{"formula": "Tl2YLaS4", "sg": "P2/m, no. 10", "case": "Cl on the S site (next to 2 La, 3 Tl and 1 Y), 1 out of 16", "xc": "r2SCAN", "unit-cell parameter a [Å]": 7.175, "lattice parameter b [Å]": 4.123, "lattice parameter c [Å]": 7.939, "average distance from the dopant site to its 6 nearest neighbors [Å]": 3.203, "volumetric strain based on volume per atom [%]": 0.760}
{"formula": "CdAg2SiS2Te2", "sg": "Fmm2, no. 42", "xc": "LDA+U", "computed VBM–CBM gap [eV]": 0.00}
{"formula": "CaCoF5", "sg": "C2/c", "case": "Sr substituting for Ca, 1 in 4", "xc": "LDA+U", "remark": "not the ground state", "computed largest spacing between adjacent energy levels near the Fermi level [eV]": 1.704, "computed E_LUMO − E_HOMO [eV]": 1.704}
{"formula": "Ga5P3As2", "sg": "Cm", "xc": "HSE06", "unit-cell parameter a [Å]": 13.02, "lattice parameter b [Å]": 3.926, "lattice parameter c [Å]": 9.610, "mass per unit volume [g/cm³]": 4.596, "⟨dNN⟩ [Å]": 2.383, "β (conventional cell) [degrees]": 119.5}
{"formula": "AlCu4 (110)", "sg": "I4/m, no. 87", "case": "t_film = 12.2 Å", "xc": "PET-OMat-S (machine-learned potential)", "surface energy σ [J/m²]": 1.72}
{"formula": "RuUB4 (010)", "sg": "Cmmm, no. 65", "case": "t_film = 9.3 Å", "xc": "HSE06", "remark": "doubtful: it includes the strain energy of another functional's geometry", "surface energy σ [J/m²]": 3.05}
{"formula": "ScGe (001)", "sg": "Pnma, no. 62", "case": "t_film = 5.4 Å", "xc": "PET-MAD-S 1.6 (machine-learned potential)", "surface energy σ [J/m²]": 1.65}
{"formula": "Pt2YMgSi2 (11-20)", "sg": "P-3m1, no. 164", "case": "t_film = 8.4 Å", "xc": "PBEsol", "average DOS within approximately ±0.2 eV of the Fermi level [states/eV per atom]": 0.576}
{"formula": "AlSc2Y3N6", "sg": "C2/m, no. 12", "xc": "PET-OMat-S (machine-learned potential)", "remark": "without LO-TO splitting", "highest-frequency Γ mode without LO–TO splitting [1/cm]": 593}
{"formula": "Al2Ga2InSb5", "sg": "Cm, no. 8", "xc": "HSE06", "computed largest spacing between adjacent energy levels near the Fermi level [eV]": 1.127, "computed E_LUMO − E_HOMO [eV]": 1.127}
{"formula": "Ta3GaC", "sg": "Cmcm", "case": "Hf substituting for Ta (15-fold site), 1 in 18", "xc": "PBEsol", "substitution energy [eV]": -0.32}
{"formula": "Cd3STe2", "sg": "P1, no. 1", "case": "P on the Te site (site 1 of 4), 1 out of 8", "xc": "r2SCAN+SOC", "remark": "doubtful: it includes the strain energy of another functional's geometry", "substitution energy [eV]": 1.49}
{"formula": "Zn2IrTi (110)", "sg": "F-43m, no. 216", "case": "t_film = 10.8 Å", "xc": "optPBE-vdW", "remark": "doubtful: the cell's symmetry or starting geometry may have kept it from a lower structure", "average DOS within approximately ±0.2 eV of the Fermi level [states/eV per atom]": 0.766}
{"formula": "Sr3TiFe2O9", "sg": "P-3m1", "case": "Ni substituting for Fe, 1 in 6", "xc": "r2SCAN+rVV10", "substitution energy [eV]": 1.93}
{"formula": "Bi2Mg3 (0001)", "sg": "R-3c, no. 167", "case": "t_film = 14.3 Å", "xc": "LAK", "computed minimum direct energy gap [eV]": 0.660}
{"formula": "PbNiK2N6O12", "sg": "Fm-3, no. 202", "xc": "vdW-DF-cx", "maximum local spin moment [μ_B]": 1.343}